First-principles data

[rev-vdW-DF2] reaction MoOCl₄(g) + 7 SiHCl₃(g) → MoSi₂(cr) + 4 SiCl₄(g) + SiCl₃OH(g) + 6 HCl(g) (remark: this method missed its lab check, putting depositions too far uphill): ΔE_elec of reaction = 0.01 eV, reaction free energy at 200 °C with each gas at 1 bar = -1.44 eV, reaction free energy at 300 °C with each gas at 1 bar = -1.74 eV, reaction free energy at 400 °C with each gas at 1 bar = -2.04 eV
[r2SCAN+rVV10//rev-vdW-DF2] the reaction ScI3(g) + 5/4 Si2H6(g) → ScSi(s) + 3/2 SiI2(g) + 15/4 H2(g) (remark: this method missed its lab check, putting depositions too far uphill): ΔE_elec of reaction = 2.46 eV, reaction free energy at 200 °C with each gas at 1 bar = 0.76 eV, reaction free energy at 300 °C with each gas at 1 bar = 0.45 eV, reaction free energy at 400 °C with each gas at 1 bar = 0.13 eV
[rev-vdW-DF2] reaction Co(Me-amd)2(g) + 4 H2O2(g) → Co(s) + 4 CO2(g) + 4 HCN(g) + 11 H2(g), Me-amd: N,N'-dimethylacetamidinate (remark: this method missed its lab check, putting depositions too far uphill): ΔE_elec of reaction = -3.63 eV, reaction free energy at 200 °C with each gas at 1 bar = -14.49 eV, reaction free energy at 300 °C with each gas at 1 bar = -16.24 eV, reaction free energy at 400 °C with each gas at 1 bar = -18.01 eV
[rev-vdW-DF2] reaction HfCl4(g) + SiCl4(g) + 4 H2(g) → HfSi(s) + 8 HCl(g) (remark: this method missed its lab check, putting depositions too far uphill): ΔE_elec of reaction = 6.89 eV, reaction free energy at 200 °C with each gas at 1 bar = 5.46 eV, reaction free energy at 300 °C with each gas at 1 bar = 5.16 eV, reaction free energy at 400 °C with each gas at 1 bar = 4.86 eV
[rev-vdW-DF2] reaction 4 Al(CH3CH(CH2)CH3)3(g) + TiCpCl3(g) → TiAl(s) + 3 AlCl(g) + 12 CH3C(CH2)CH3(g) + 5/3 CH3CCH(g) + 31/6 H2(g) (remark: this method missed its lab check, putting depositions too far uphill): ΔE_elec of reaction = 15.56 eV, reaction free energy at 200 °C with each gas at 1 bar = 1.47 eV, reaction free energy at 300 °C with each gas at 1 bar = -1.07 eV, reaction free energy at 400 °C with each gas at 1 bar = -3.62 eV
[optB88-vdW//rev-vdW-DF2] reaction Ni(tmeda)Cl2(g) + 6 SiH3Cl(g) → NiSi2(s) + tmeda(g) + 4 SiH2Cl2(g) + 5 H2(g), tmeda: tetramethylethylenediamine (remark: this method missed its lab check, putting depositions too far uphill): ΔE_elec of reaction = -2.14 eV, reaction free energy at 200 °C with each gas at 1 bar = -3.99 eV, reaction free energy at 300 °C with each gas at 1 bar = -4.33 eV, reaction free energy at 400 °C with each gas at 1 bar = -4.67 eV
[RPBE//rev-vdW-DF2] Pt(CH₃)₂(CO)₂ (g) + 2 NH₃ (g) = Pt (s) + 2 HCN (g) + 2 CO (g) + 5 H₂ (g) (remark: this method missed its lab check, putting depositions too far uphill): ΔE_elec of reaction = 5.70 eV, reaction free energy at 200 °C with each gas at 1 bar = 1.01 eV, reaction free energy at 300 °C with each gas at 1 bar = 0.27 eV, reaction free energy at 400 °C with each gas at 1 bar = -0.48 eV
[RPBE//rev-vdW-DF2] the reaction Mo(N(CH3)2)4(g) + 5/2 N2H4(g) → MoN(s) + 8 HCN(g) + 13 H2(g) (remark: this method missed its lab check, putting depositions too far uphill): ΔE_elec of reaction = 10.00 eV, reaction free energy at 200 °C with each gas at 1 bar = -4.57 eV, reaction free energy at 300 °C with each gas at 1 bar = -6.92 eV, reaction free energy at 400 °C with each gas at 1 bar = -9.30 eV
[RPBE//rev-vdW-DF2] the reaction Cu(hfac)2(g) + 16 O3(g) + 5 H2(g) → Cu(s) + 10 CO2(g) + 16 O2(g) + 12 HF(g), hfac: hexafluoroacetylacetonate (remark: this method missed its lab check, putting depositions too far uphill): ΔE_elec of reaction = -64.91 eV, reaction free energy at 200 °C with each gas at 1 bar = -75.86 eV, reaction free energy at 300 °C with each gas at 1 bar = -78.28 eV, reaction free energy at 400 °C with each gas at 1 bar = -80.65 eV
[optB88-vdW//rev-vdW-DF2] reaction Ni(iPr-dad)2(g) → Ni(s) + 2 CH3CHCH2(g) + 2 CH3CN(g) + 2 C2H4(g) + 2 HCN(g) + 2 H2(g), iPr-dad: 1,4-diisopropyl-1,4-diazabutadiene (remark: this method missed its lab check, putting depositions too far uphill): ΔE_elec of reaction = 7.62 eV, reaction free energy at 200 °C with each gas at 1 bar = -0.58 eV, reaction free energy at 300 °C with each gas at 1 bar = -2.06 eV, reaction free energy at 400 °C with each gas at 1 bar = -3.54 eV
[optB88-vdW//rev-vdW-DF2] reaction 2 Ni(PF3)4(g) + 3 AlI3(g) + 9/2 H2(g) → Ni2Al3(s) + 8 PF3(g) + 9 HI(g) (remark: this method missed its lab check, putting depositions too far uphill): ΔE_elec of reaction = 9.41 eV, reaction free energy at 200 °C with each gas at 1 bar = 3.16 eV, reaction free energy at 300 °C with each gas at 1 bar = 2.01 eV, reaction free energy at 400 °C with each gas at 1 bar = 0.87 eV
[optB88-vdW//rev-vdW-DF2] reaction 2 WOCl4(g) → W(s) + WO2Cl2(g) + 3 Cl2(g) (remark: this method missed its lab check, putting depositions too far uphill): ΔE_elec of reaction = 7.30 eV, reaction free energy at 200 °C with each gas at 1 bar = 5.92 eV, reaction free energy at 300 °C with each gas at 1 bar = 5.66 eV, reaction free energy at 400 °C with each gas at 1 bar = 5.39 eV
[rev-vdW-DF2] the reaction RuH2(PF3)4(g) + AlH3(N(CH3)3)(g) → RuAl(s) + N(CH3)3(g) + 4 PF3(g) + 5/2 H2(g) (remark: this method missed its lab check, putting depositions too far uphill): ΔE_elec of reaction = 0.89 eV, reaction free energy at 200 °C with each gas at 1 bar = -3.19 eV, reaction free energy at 300 °C with each gas at 1 bar = -3.97 eV, reaction free energy at 400 °C with each gas at 1 bar = -4.73 eV
[RPBE//rev-vdW-DF2] overall reaction 5 TiCl₄(g) + 32 SiHCl₃(g) ⟶ Ti₅Si₃(s) + 29 SiCl₄(g) + 16 H₂(g) (remark: this method missed its lab check, putting depositions too far uphill): ΔE_elec of reaction = 6.05 eV, reaction free energy at 200 °C with each gas at 1 bar = 4.30 eV, reaction free energy at 300 °C with each gas at 1 bar = 4.05 eV, reaction free energy at 400 °C with each gas at 1 bar = 3.80 eV
[optB88-vdW//rev-vdW-DF2] reaction TiI4(g) + 2 SiHCl3(g) + 2 H2(g) → TiSi(s) + SiCl4(g) + 2 HCl(g) + 4 HI(g) (remark: this method missed its lab check, putting depositions too far uphill): ΔE_elec of reaction = 4.89 eV, reaction free energy at 200 °C with each gas at 1 bar = 3.56 eV, reaction free energy at 300 °C with each gas at 1 bar = 3.31 eV, reaction free energy at 400 °C with each gas at 1 bar = 3.07 eV
[optB88-vdW//rev-vdW-DF2] gas-to-solid reaction forming one TiSi₂(s) from TiBr₄(g) and 2 SiH₃Cl(g), with 4 HBr(g) and 2 HCl(g) as by-products (remark: this method missed its lab check, putting depositions too far uphill): ΔE_elec of reaction = 5.04 eV, reaction free energy at 200 °C with each gas at 1 bar = 3.23 eV, reaction free energy at 300 °C with each gas at 1 bar = 2.88 eV, reaction free energy at 400 °C with each gas at 1 bar = 2.53 eV
[rev-vdW-DF2] the reaction 13/3 ScSi(s) + ScCp2Cl(g) → 1/3 ScCl3(s) + 5 ScH2(s) + 13/3 SiC(s) + 17/3 C(s) (remark: this method missed its lab check, putting depositions too far uphill): ΔE_elec of reaction = -5.73 eV, reaction free energy at 200 °C with each gas at 1 bar = -4.86 eV, reaction free energy at 300 °C with each gas at 1 bar = -4.49 eV, reaction free energy at 400 °C with each gas at 1 bar = -4.12 eV
[optB88-vdW//rev-vdW-DF2] reaction Ti(CH3CH(CH3)O)4(g) + 3 [Al(CH3)2Cl]2(g) → Al3Ti(s) + 3 Al(CH3)Cl2(g) + 4 CH3CHCH2(g) + 5/3 CH3CCH(g) + 4 CO(g) + 73/6 H2(g) (remark: this method missed its lab check, putting depositions too far uphill): ΔE_elec of reaction = 23.35 eV, reaction free energy at 200 °C with each gas at 1 bar = 7.03 eV, reaction free energy at 300 °C with each gas at 1 bar = 4.23 eV, reaction free energy at 400 °C with each gas at 1 bar = 1.44 eV
[RPBE//rev-vdW-DF2] reaction MoO2(acac)2(g) + 11/2 O2(g) → Mo(s) + 10 CO(g) + 7 H2O(g), acac: acetylacetonate (remark: this method missed its lab check, putting depositions too far uphill): ΔE_elec of reaction = -11.05 eV, reaction free energy at 200 °C with each gas at 1 bar = -19.53 eV, reaction free energy at 300 °C with each gas at 1 bar = -21.16 eV, reaction free energy at 400 °C with each gas at 1 bar = -22.78 eV
[r2SCAN+rVV10//rev-vdW-DF2] overall NiAl(s) deposition reaction from Ni(CH₂CHCH₂)₂(g), 3 Al(CH₃)₃(g) and 5/2 H₂(g), releasing 2 Al(CH₂CHCH₂)(CH₃)₂(g) and 5 CH₄(g) (remark: this method missed its lab check, putting depositions too far uphill): ΔE_elec of reaction = -5.86 eV, reaction free energy at 200 °C with each gas at 1 bar = -5.24 eV, reaction free energy at 300 °C with each gas at 1 bar = -5.21 eV, reaction free energy at 400 °C with each gas at 1 bar = -5.16 eV
[optB88-vdW//rev-vdW-DF2] reaction Rh(hfac)(CO)2(g) + 9/2 H2(g) + 3/2 O2(g) → Rh(s) + CF3CHO(g) + CO2(g) + 3 CO(g) + CH4(g) + H2O(g) + 3 HF(g), hfac: hexafluoroacetylacetonate (remark: this method missed its lab check, putting depositions too far uphill): ΔE_elec of reaction = -6.29 eV, reaction free energy at 200 °C with each gas at 1 bar = -8.55 eV, reaction free energy at 300 °C with each gas at 1 bar = -9.12 eV, reaction free energy at 400 °C with each gas at 1 bar = -9.66 eV
[optB88-vdW//rev-vdW-DF2] reaction Ni(CH2CHCH2)2(g) + SiH2I2(g) → NiSi(s) + 3 C2H2(g) + 3 H2(g) + I2(g) (remark: this method missed its lab check, putting depositions too far uphill): ΔE_elec of reaction = 6.31 eV, reaction free energy at 200 °C with each gas at 1 bar = 2.48 eV, reaction free energy at 300 °C with each gas at 1 bar = 1.81 eV, reaction free energy at 400 °C with each gas at 1 bar = 1.14 eV
[RPBE//rev-vdW-DF2] reaction 2 Co(CO)3(NO)(g) + SiHCl3(g) + 3 H2(g) → Co2Si(s) + 6 CO(g) + N2(g) + 3 HCl(g) + 2 H2O(g) (remark: this method missed its lab check, putting depositions too far uphill): ΔE_elec of reaction = 1.41 eV, reaction free energy at 200 °C with each gas at 1 bar = -2.69 eV, reaction free energy at 300 °C with each gas at 1 bar = -3.53 eV, reaction free energy at 400 °C with each gas at 1 bar = -4.36 eV
[RPBE//rev-vdW-DF2] the reaction 22/5 Ti5Si3(s) + Si2H6(g) → 19/5 Ti5Si4(s) + 3 TiH2(s) (remark: not checked against measurements): ΔE_elec of reaction = -3.44 eV, reaction free energy at 200 °C with each gas at 1 bar = -2.04 eV, reaction free energy at 300 °C with each gas at 1 bar = -1.76 eV, reaction free energy at 400 °C with each gas at 1 bar = -1.49 eV
[rev-vdW-DF2] the reaction Zr(N(CH3)2)4(g) + 2/3 Si3H8(g) → ZrSi2(s) + 4 CH3NCH2(g) + 14/3 H2(g) (remark: this method missed its lab check, putting depositions too far uphill): ΔE_elec of reaction = 4.00 eV, reaction free energy at 200 °C with each gas at 1 bar = -0.92 eV, reaction free energy at 300 °C with each gas at 1 bar = -1.79 eV, reaction free energy at 400 °C with each gas at 1 bar = -2.66 eV
[r2SCAN+rVV10//rev-vdW-DF2] reaction Ir(CH2CHCHCH2)Cp(g) + 1/2 CH3CH2OH(g) → Ir(s) + CpH(g) + CH2CHCHCH2(g) + 1/2 CH3CHO(g) (remark: this method missed its lab check, putting depositions too far uphill): ΔE_elec of reaction = -0.03 eV, reaction free energy at 200 °C with each gas at 1 bar = -1.03 eV, reaction free energy at 300 °C with each gas at 1 bar = -1.22 eV, reaction free energy at 400 °C with each gas at 1 bar = -1.41 eV
[RPBE//rev-vdW-DF2] reaction Ru(hfac)2(CO)2(g) + 7/9 (CH3)3CNH2(g) → Ru(s) + 4 CF3CHO(g) + 13/9 CH3CCH(g) + 7/9 HCN(g) + 2 CO(g), hfac: hexafluoroacetylacetonate (remark: this method missed its lab check, putting depositions too far uphill): ΔE_elec of reaction = 7.06 eV, reaction free energy at 200 °C with each gas at 1 bar = 0.78 eV, reaction free energy at 300 °C with each gas at 1 bar = -0.40 eV, reaction free energy at 400 °C with each gas at 1 bar = -1.56 eV
[optB88-vdW//rev-vdW-DF2] overall CoSi₂(s) deposition reaction from CoH(PF₃)₄(g), 2 SiCl₄(g) and 7/2 H₂(g), releasing 4 PF₃(g) and 8 HCl(g) (remark: this method missed its lab check, putting depositions too far uphill): ΔE_elec of reaction = 7.09 eV, reaction free energy at 200 °C with each gas at 1 bar = 2.60 eV, reaction free energy at 300 °C with each gas at 1 bar = 1.72 eV, reaction free energy at 400 °C with each gas at 1 bar = 0.86 eV
[RPBE//rev-vdW-DF2] the reaction 1/2 [Cu(Me-amd)]2(g) + 7/2 [AlH(CH3)2]2(g) → CuAl2(s) + Al(Me-amd)(CH3)2(g) + 4 Al(CH3)3(g) + 7/2 H2(g), Me-amd: N,N'-dimethylacetamidinate (remark: this method missed its lab check, putting depositions too far uphill): ΔE_elec of reaction = -0.37 eV, reaction free energy at 200 °C with each gas at 1 bar = -3.72 eV, reaction free energy at 300 °C with each gas at 1 bar = -4.36 eV, reaction free energy at 400 °C with each gas at 1 bar = -5.00 eV
[optB88-vdW//rev-vdW-DF2] the reaction TaI5(g) + (CH3)2NNH2(g) → TaN(s) + HCN(g) + 2 H2(g) + 5/2 I2(g) + CH3(g) (remark: this method missed its lab check, putting depositions too far uphill): ΔE_elec of reaction = 3.83 eV, reaction free energy at 200 °C with each gas at 1 bar = 0.28 eV, reaction free energy at 300 °C with each gas at 1 bar = -0.32 eV, reaction free energy at 400 °C with each gas at 1 bar = -0.91 eV
[optB88-vdW//rev-vdW-DF2] reaction Al(CH3CH(CH2)CH3)3(g) + 3 Cu(P(CH3)3)Cp(g) → Cu3Al(s) + 3 CpH(g) + 3 CH3C(CH2)CH3(g) + 3 P(CH3)3(g) (remark: this method missed its lab check, putting depositions too far uphill): ΔE_elec of reaction = 0.35 eV, reaction free energy at 200 °C with each gas at 1 bar = -3.44 eV, reaction free energy at 300 °C with each gas at 1 bar = -4.14 eV, reaction free energy at 400 °C with each gas at 1 bar = -4.84 eV
[rev-vdW-DF2] reaction 59/6 NiAl(s) + Ni(dmap)2(g) → 13/6 Ni5Al3(s) + 2/3 Al2O3(s) + 2 AlN(s) + 4 C(s) + 6 CH4(g), dmap: 1-dimethylamino-2-propoxide (remark: this method missed its lab check, putting depositions too far uphill): ΔE_elec of reaction = -13.18 eV, reaction free energy at 200 °C with each gas at 1 bar = -16.65 eV, reaction free energy at 300 °C with each gas at 1 bar = -17.25 eV, reaction free energy at 400 °C with each gas at 1 bar = -17.84 eV